First-principles data

With scalar-relativistic Hartree-Fock, we obtain for a free pair of neutral ruthenium and cadmium atoms (energies in the center-of-mass system, collision at zero impact parameter, lowest state found) (remark: not checked against measurements) a distance of closest approach (at 1 eV) of 2.387 Å, a distance of closest approach (at 3 eV) of 2.119 Å, a distance of closest approach (at 10 eV) of 1.817 Å, a distance of closest approach (at 30 eV) of 1.522 Å, a distance of closest approach (at 100 eV) of 1.200 Å and a distance of closest approach (at 300 eV) of 0.937 Å.

Calculations on a F atom occupying an O lattice site in magnesium aluminium oxide spinel (Fd-3m, cubic) with r2SCAN with HSE06 band edges (remark: a charge may not be stable; a further charge may be stable; this method missed its lab check) yield a highest stable charge of 1 e and a lowest stable charge of -1 e.

Calculations on a freestanding ZrO₂ membrane with (001) faces and 6 cation layers, derived from the polar oIII polymorph (Pca2_1) (polar axis ∥ c, 1×2 cell (53 Å²), F⁻ added on the (+) face and O→F substitution on the (−) face, 1 each per cell) with r2SCAN+rVV10 (remark: the same calculation in HSE06 missed its lab check; the k-mesh can miss a band edge) yield an ionisation energy (from the bulk band edge, polarization's positive face) of 8.23 eV and an ionisation energy (from the bulk band edge, polarization's negative face) of 7.77 eV.

With HSE06 ΔSCF, we obtain for an Al atom (bonded to 4 O at 1.77 to 1.91 Å and 1 N at 1.99 Å; bonded to the added N; 5.1 Å into the amorphous Al2O3 from the interface) at an O vacancy with added N (charge -1; 5.3 Å into the amorphous Al2O3 from the interface) in a stack of a-Al₂O₃/a-In₃GaZn₂O₈ stack (remark: atoms' shifts narrowly missed their lab check; one small model of the interface; the frozen core made Al's shifts 12% off in test molecules) a core-level Al 2p binding-energy shift (relative to the mean line inside the amorphous Al2O3 without the defect) of -1.15 eV.

With r2SCAN+rVV10//rev-vdW-DF2, we obtain for the reaction NH* + O* → OH* + N* on N/Ti-terminated TiN(100) (remark: not checked against measurements) a reaction energy (each species adsorbed separately) of 1.11 eV.

Calculations on a freestanding Hf₀.₅Zr₀.₅O₂ membrane with (001) faces and 2 cation layers, derived from the polar oIII polymorph (Pca2_1) (2 H₂O adsorbed per side and 1 H⁺ moved to the negative side from the positive side for every 26 Å², alternately stacked Hf and Zr planes, polar direction parallel to c) with HSE06 on r2SCAN+rVV10 geometries (remark: this method missed its lab check; sensitive to the arrangement of H; the k-mesh can miss a band edge) yield an ionisation energy (from the bulk band edge, polarization's positive face) of 6.81 eV and an ionisation energy (from the bulk band edge, polarization's negative face) of 6.95 eV.

With HSE06 (relaxed in HSE06), we obtain for an interstitial O₂ molecule in 5:1:6 amorphous In-Ga-Zn oxide (ratio In:Ga:Zn) (at a site beside a void where it rests at charge 0 as a triplet O2 molecule, with O bonded to Zn at 2.33 Å, and O bonded to In at 2.56 Å, Fermi level at the conduction band minimum, against O2 gas) (remark: a learned potential made the glass; not checked against measurements, and a related check on crystals missed; without dispersion; one site in one model) a formation energy (charge 0) of 1.50 eV.

Calculations on Ru growth on Ru(0001) by thermal ALD with an EBBDRu/HI/H₂ pulse sequence (doses: 10 Pa for 2 s then 100 Pa for 10 s then 100 Pa for 10 s, with 5 s purges, PhEt: ethylbenzene) with a mean-field microkinetic model on r2SCAN+rVV10//rev-vdW-DF2 (worse than guessing on published processes) (remark: this model missed its lab check; the precursor already loosens a ligand as it lands; the model has no sink for the precursor's carbon, so any that stays limits growth; self-limited growth, with solid C favoured) yield a net Ru growth per cycle (300 °C) of 0.51 atoms/nm² and a net Ru growth per cycle (400 °C) of 1.5 atoms/nm².

Calculations on rs-GaN with 33.3 cation% Lu (zero pressure, one Ga₃₂Lu₁₆N₄₈ SQS) with r2SCAN+rVV10 (remark: this method missed its lab check) yield an energy relative to the wurtzite phase of 411.5 meV per formula unit.

With r2SCAN, we obtain for an O atom (bonded to 1 In and 3 Zn; 3.74 Å from the defect) at an O vacancy holding two H (charge 0; as two H on metals; the missing O was bonded to 1 In and 3 Zn; nearest metals Zn at 1.8 Å, In at 2.1 Å, Zn at 2.1 Å, Zn at 2.6 Å and Zn at 3.5 Å) in amorphous In-Ga-Zn oxide (In:Ga:Zn = 1:1:2) (remark: such values missed their lab check; a learned potential made the glass) a quadrupole coupling C_Q of ¹⁷O of 2.75 MHz and a field-gradient asymmetry η of 0.30.

With LDA, we obtain for layered hexagonal phase of AlN containing magnesium at 4.17% and zirconium at 4.17% of the cation sites, constrained to stay flat (zero pressure, one Al₄₄Mg₂Zr₂N₄₈ SQS) (remark: not checked against measurements) a lattice constant a of 3.307 Å and a lattice constant c of 4.141 Å.

Calculations on the dissociation of adsorbed Al(C₂H₅)Cl into adsorbed Al(C₂H₅) and Cl on the Al/Sc-terminated Al₃Sc(111) surface with harmonic transition-state theory on optB88-vdW//rev-vdW-DF2 (remark: the same calculation in rev-vdW-DF2 missed its lab check on barriers) yield a log10 of the forward rate constant in s⁻¹ (200 °C) of 10.6, a log10 of the forward rate constant in s⁻¹ (300 °C) of 10.9, a log10 of the forward rate constant in s⁻¹ (400 °C) of 11.2 and a log10 of the backward rate constant in s⁻¹ (300 °C, per site at unit coverages) of 11.4.

Calculations on the reaction hexyne → C6H9* + H* (by C-H scission; hexyne = 3-hexyne) on amorphous MoO3 with 4.1 OH per nm² (a model of molybdenum's native oxide) (1.46 nm² cell) with r2SCAN+rVV10 (remark: not checked against measurements; one patch of a glass that a learned potential made) yield a reaction energy (from the separated reactants to the adsorbed products) of -0.97 eV.

With B3LYP-D4/C-PCM, we obtain for aqueous Si(C3H7)(OH)2-OSiH3 (before any attack on the bond shown by the dash) a Si-O distance (bond to the leaving group) of 1.634 Å.

With r2SCAN-D4//ωB97X-D3(BJ), we obtain for the gas-phase dissociative electron attachment e⁻ + CFClBrI → CFClBr + I⁻ (remark: not checked against measurements) a thermochemical threshold energy at 0 K of -1.31 eV.

Calculations on the aqueous cleavage of the Sn-N bond of Sn(OH)3-NHSn(OH)3 (a cluster model of the oxidised surface of a nitride of Sn) by water (3 further explicit waters, in pure water, hydrolysis) with r2SCAN-D4/SMD//B3LYP-D4 (remark: this method missed its lab check; the metal has fewer neighbors than in many solids, so may react far more easily than its film; the metal may hold too few waters; ωB97M-V's barriers on metals are below measured ones; forms with a further bridge, which can be much lower, were left out) yield a Gibbs energy barrier at 25 °C (largest rise from the reactants or any minimum reached first) of 55.6 kJ/mol and a log10 of the Eyring rate per bond in s⁻¹ (25 °C, in pure water) of 3.1.

Calculations on the reaction O-H* + SiMe3(NMe2) → O-SiMe3* + HNMe2 (SiMe3(NMe2) = (dimethylamino)trimethylsilane) on hydroxylated SiO₂(101) in the α-cristobalite phase with 4.9 single (Q³) silanol sites per nm² (1.63 nm² of surface per supercell) with optB88-vdW//r2SCAN+rVV10 (remark: r2SCAN+rVV10 missed its lab check on barriers) yield an activation barrier (from the adsorbed state) of 0.59 eV and a transition-state energy (relative to the separated reactants) of -0.59 eV.

With B2GP-PLYP-D3(BJ)//ωB97X-D3(BJ), we obtain for the gas-phase dissociative electron attachment e⁻ + MePO3H2 → PO(OH)2 + CH3⁻ (parent molecule: methylphosphonic acid) (remark: not checked against measurements) a thermochemical threshold energy at 0 K of 3.93 eV.

With ωB97M-V/SMD//B3LYP-D4, we obtain for the aqueous cleavage of the Ga-O bond of Ga(OH)2(H2O)-OSn(OH)3 (a cluster model of an oxide of In, Ga, Zn or Sn, such as IGZO or ITO) by HF with H3O⁺ (3 further explicit waters, etchant at 1 mol/L, its parts already together, a path on which the metal first binds the new group) (remark: this method missed its lab check; the metal has fewer neighbors than in many solids, so may react far more easily than its film; the metal may hold too few waters; ωB97M-V's barriers on metals are below measured ones; forms with a further bridge, which can be much lower, were left out) a gas-phase electronic part of the Gibbs energy barrier at 25 °C of 29.8 kJ/mol, a continuum solvation part of the Gibbs energy barrier at 25 °C of 2.8 kJ/mol, a zero-point part of the Gibbs energy barrier at 25 °C of -4.7 kJ/mol, a thermal enthalpy part of the Gibbs energy barrier at 25 °C of -0.3 kJ/mol and an entropic (-TΔS) part of the Gibbs energy barrier at 25 °C of -0.6 kJ/mol.

Calculations on the reaction Cu* + 2 Cl* + 2 C2H6(g) → Cu vacancy + Cu(C2H5)2(g) + 2 HCl(g) at a top Cu atom (originally bonded to 4 Cl) on (001) facet of CuCl₂ (periodic surface cell, 1.67 nm² in area) with RPBE//r2SCAN+rVV10 (remark: r2SCAN+rVV10 missed its lab check on which materials etch; a lower magnetic state may exist; its electronic state is in doubt) yield an overall reaction energy per atom removed of 4.21 eV.

Calculations on the Si(OH)₃-NH₂ + HCl reaction in water (Si–N bond breaking, silicon nitride cluster model) (3 more explicit waters, c(etchant) = 1 mol/L, etchant preassembled, direct reaction with no adduct, alternative to the lowest route found) with ωB97M-V/C-PCM//B3LYP-D4 (remark: this method missed its lab check; ωB97M-V's Si-N barriers are far below those from measured etch rates) yield a Gibbs energy barrier at 25 °C (largest rise from the reactants or any minimum reached first) of 52.8 kJ/mol.

With rev-vdW-DF2, we obtain for CH₃N(C)CH₂CN(CH₂)CH₃ on the (111) surface of nickel a shortest bond from adsorbate C to surface Ni of 1.85 Å, a shortest bond from adsorbate N to surface Ni of 1.99 Å, a longest C-N bond length within the adsorbate of 1.48 Å and a C-C bond length within the adsorbate of 1.54 Å.

With ωB97X-D3(BJ), we obtain for the homogeneous gas reaction in which VCl₄ and Al(CH₃)₃ swap ligands to yield V(CH₃)Cl₃ and Al(CH₃)₂Cl a reaction entropy at 298 K and 1 bar of 16.0 J/(mol K) and a zero-point contribution to the reaction enthalpy of 1.0 kJ/mol.

With LDA, we obtain for Pca2₁ HfO₂ with Sc on 12.5% and Nb on 12.5% of the cation sites (no applied stress, random alloy modelled by one Hf₂₄Sc₄Nb₄O₆₄ SQS, single-domain, axis convention: 1 the longest axis, 3 parallel to P on the fluorite-referenced branch) (remark: not checked against measurements) an elastic constant C11 of 409 GPa, an elastic constant C22 of 404 GPa, an elastic constant C33 of 390 GPa, an elastic constant C23 of 135 GPa, an elastic constant C13 of 124 GPa and an elastic constant C12 of 161 GPa.

Calculations on a Si dangling bond (backed by three Si, a model of the Pb1 centre) (charge 0; spin moment 1 μB; 0.8 Å into the Si from the interface; nearest its centre are Si at 0.0 Å, Si at 2.4 Å and Si at 2.4 Å) in a stack of SiO2 on Si(001) (model 4) with PBEsol on HSE06 geometries (remark: atoms' shifts narrowly missed their lab check; one small model of the interface) yield an initial-state Si 2p binding-energy shift caused by the defect (one atom 0.0 Å from the defect's centre) of 0.28 eV, an initial-state Si 2p binding-energy shift caused by the defect (one atom 2.4 Å from the defect's centre, the lower in value of 2 sorts there) of 0.01 eV, an initial-state Si 2p binding-energy shift caused by the defect (mean over 2 atoms 2.4 Å from the defect's centre, the higher in value of 2 sorts there) of 0.09 eV, an initial-state O 1s binding-energy shift caused by the defect (mean over 2 atoms 3.3 Å from the defect's centre) of 0.02 eV, an initial-state O 1s binding-energy shift caused by the defect (one atom 3.4 Å from the defect's centre) of 0.05 eV and an initial-state Si 2p binding-energy shift caused by the defect (one atom 3.6 Å from the defect's centre) of 0.06 eV.

With HSE06, we obtain for Si migration by the interstitial mechanism in HfO2 (Pca21) (path: the lowest for long-range travel along one line, charge 0) (remark: not checked against measurements) a migration barrier of 1.36 eV.

With r2SCAN+rVV10, we obtain for tricarbonyl(trimethylenemethane)ruthenium adsorbed on a full inhibitor layer of aniline (bound by aniline + OH* → C6H6N* + H2O; 4.5 per nm²), less one molecule per cell, on amorphous Al₂O₃ surface with an OH density of 7.2 nm⁻² (1.11 nm² of surface per supercell) (remark: one patch of a glass that a learned potential made; the slab has a lower form) a shortest distance from the molecule's O to an inhibitor's H of 2.32 Å, a height of the precursor's Ru above the undisturbed layer's top heavy atom of 2.0 Å and a net Bader charge of the adsorbed molecule of -0.02 e.

With r2SCAN, we obtain for Zr on Si's site in CoSi2 (Fm-3m) (remark: not checked against measurements) a formation energy relative to that of Zr's most stable site (extreme Co-rich limit, where a native defect costs no energy) of 0.00 eV, a formation energy relative to that of Zr's most stable site (extreme Si-rich limit, where a native defect costs no energy) of 0.26 eV and a formation energy relative to that of Zr's most stable site (chemical potentials midway between their two extremes) of 0.03 eV.

With HSE06 on r2SCAN geometries, we obtain for an In atom (bonded to 6 O; 3.69 Å from the defect) at an O vacancy holding two H (charge +2; as one H on metal and a hydroxyl; the missing O was bonded to 2 In and 2 Zn; nearest metals Zn at 1.9 Å, In at 2.0 Å, In at 2.3 Å, Zn at 3.0 Å and Zn at 3.5 Å) in amorphous ternary oxide containing indium and zinc in a mole ratio of 1 to 2 (remark: such values missed their lab check, which had only other elements; a learned potential made the glass) a quadrupole coupling C_Q of ¹¹⁵In of 282 MHz.

With PBE0-D3(BJ)/SMD//B3LYP-D4, we obtain for the aqueous cleavage of the B-O bond of B(OH)2-OSi(OH)3 (a cluster model of borosilicate glass) by acetic acid (3 further explicit waters, etchant at 1 mol/L, associative path) (remark: this method missed its lab check; the change with temperature is unreliable) a log10 of the Eyring rate per bond in s⁻¹ (80 °C, 1 mol/L of etchant) of 2.0.

Calculations on a Zn atom (neighbours O at 1.93, 2.00, 2.03 and 2.08 Å; nearest metal Zn at 2.78 Å; 2.78 Å from the defect) at interstitial H (charge +1; as a hydroxyl; nearest metals Zn at 2.3 Å, In at 2.5 Å, Zn at 2.7 Å, Zn at 2.7 Å and Zn at 2.8 Å) in amorphous In-Zn oxide (In:Zn = 1:3) with r2SCAN ΔSCF (remark: not checked against measurements; a learned potential made the glass; includes a lasting rearrangement of the glass; without the cell's charged background, about 0.2 eV higher per unit of positive charge) yield a core-level Zn 2p binding-energy shift (relative to its element's mean in the defect-free film) of -0.10 eV.

With r2SCAN+rVV10, we obtain for the reaction H2(g) + Br* → H* + HBr(g) (exchange with a surface group; the two bonds swap partners) at a surface Si atom on Br-covered Si(111) (1.15 nm² cell) (remark: not checked against measurements; a higher saddle may lie on the way) an activation barrier (from the adsorbed state) of 1.33 eV, a transition-state energy (relative to the separated reactants) of 2.21 eV, a reverse barrier (from the adsorbed products) of 1.72 eV and an overall barrier (largest rise from any state to a later one, desorption included) of 2.21 eV.